First-principles data

We ran HISS on an H interstitial defect near the HfO2–GaAs(110) interface (1.9 Å into the GaAs from interface 2, the lower (110) face of GaAs against HfO2, bonded to 1 As + 1 Ga at charge +1, bonded to 1 Ga at charge -1) (remark: one site in one model; shallow levels aren't counted; includes a wider rearrangement of the stack; its depth differs with its charge) and found that its charge state with minimum formation energy at the GaAs VBM is 1 e and its lowest-energy charge state with the Fermi level at the GaAs CBM is -1 e.
We ran TASK on a P vacancy near the interface of pseudomorphic In0.5Ga0.5P on GaAs(001) (6.3 Å into the In0.5Ga0.5P from interface 1, at a site bonded to 2 Ga + 2 In) (remark: one site in one model; shallow levels aren't counted; includes a wider rearrangement of the stack) and found that its charge state with minimum formation energy at the GaAs VBM is 1 e and its lowest-energy charge state with the Fermi level at the GaAs CBM is -3 e.
When an As vacancy with added F near the interface of Al2O3 on Ga-terminated GaAs(001) (1.7 Å into the GaAs from interface 1, the upper cation-terminated (001) face of GaAs against Al2O3) is calculated with HSE (remark: one site in one model; shallow levels aren't counted; includes a wider rearrangement of the stack; its depth differs with its charge), the charge state with minimum formation energy at the GaAs VBM is 2 e and the lowest-energy charge state with the Fermi level at the GaAs CBM is -2 e.